| crystal | symmetry | system | functional | remark | result |
|---|---|---|---|---|---|
| ZrTaMo6 | Amm2, No. 38 | - | MACE-MPA-0 (machine-learned potential) | - | G_VRH 89.06 GPa; E_Hill 240.6 GPa; νH 0.351; polycrystalline longitudinal sound velocity 6.054 km s⁻¹; isotropic aggregate VS 2.903 km s⁻¹; elastic Debye temperature θD 380.6 K |
| Cd3S2Te | Cm, No. 8 | (001) plane strained biaxially by +4.5%, remaining dimensions unchanged | GW (G0W0 from PBEsol) | - | calculated band gap 0.92 eV |
| MgZrZn | P4/nmm, No. 129 | - | DFT (PBEsol) | - | incompressibility 70 GPa |
| Pt3AgCu4 | Pmm2, No. 25 | -2% uniaxial deformation along [010] | BEEF-vdW | - | density of electronic states g(E) within roughly 0.2 eV on either side of the Fermi level 0.467 states/eV per atom |
| filled beta-cristobalite-type CsTaN2 | - | - | optB88-vdW | - | frequency of the lowest Γ-point optical mode (negative values denote imaginary frequencies) -124.8 1/cm |
| NdMgPO | R-3m | - | HSE06 hybrid DFT | - | magnetic moment per atom 0.75 μB per atom |
| ZnGa2SiO6 | P-6m2, No. 187 | - | MACE-MPA-0 (machine-learned potential) | doubtful: it includes the strain energy of another functional's geometry | formation energy -1.88 eV/atom |
| CSe2 | Pa-3 | at 6 GPa | r2SCAN+rVV10 | - | cell length a 6.404 angstrom; mass per unit volume 4.298 g/cm3; avg. NN distance rNN 1.685 angstrom; shortest bond length from C to its first coordination sphere 1.685 angstrom; maximum distance from C to its first-shell neighbors 1.685 angstrom; ΔV/V0 -25.43 % |
| MnCo2Al2Ga2 | P4mm | - | PBEsol+DMFT | - | calculated band gap 0.00 eV |
| CdZrF6 (cadmium hexafluorozirconate) | P-31c, No. 163 | - | HSE06 hybrid DFT | - | calculated band gap 8.04 eV |
| In4B2P5Sb | P3m1, No. 156 | at the lattice parameters of Ga4B2P5Sb | AM05 | doubtful | density of electronic states g(E) within roughly 0.4 eV on either side of the Fermi level 0.136 states/eV per atom |
| Co4Ni3Ag | P-4m2, No. 115 | - | EAM (force field) | without LO-TO splitting | ω_max(Γ) 292 1/cm |
| CdZnTe2 | Aem2 | - | HSE06 hybrid DFT | - | formation energy -0.59 eV/atom |
| Cu4Cd2SnSiS2Se6 | Cm | +2% uniaxial strain along [001] | DFT (PBEsol) | doubtful: the gap is so narrow that the bands may be crossed or inverted | calculated band gap 0.06 eV |
| Cr8Co6PdPt | P2/m, No. 10 | - | DFT (PBEsol) | - | density of electronic states g(E) within roughly 0.4 eV on either side of the Fermi level 1.079 states/eV per atom; spin polarization near EF 41.10 %; G_VRH 102.4 GPa; E_Hill 265.9 GPa; maximum site-projected spin moment 2.116 μ_B; νH 0.298 |
| Sn6SSe4Te | P3m1, No. 156 | - | PET-OMat-S (machine-learned potential) | - | formation energy -0.41 eV/atom |